Calculated properties

When C$_{\mathrm{Si}}$–Co$_{\mathrm{i}}$ in diamond cubic elemental silicon (Fd-3m) (charge 0, spin 1/2, about C2v symmetry, nucleus: Si with 4 Si at 2.35 to 2.40 Å and 1 Co at 2.50 Å, 2.5 Å from the atom with the most spin) is calculated with PBEsol on HSE06 geometries (remark: the isotropic part lacks core polarization), the isotropic hyperfine interaction with the ²⁹Si nucleus is -0.06 MHz and the ²⁹Si dipolar hyperfine coupling T (A∥ = a$_{iso}$ + 2T) is 0.71 MHz. When tetrakis(tert-butoxo)hafnium adsorbed on bare Ru(0001) surface (lateral cell area: 1.57 nm²) is calculated with r2SCAN+rVV10, the non-dissociative adsorption energy (negative if bound) is -2.90 eV.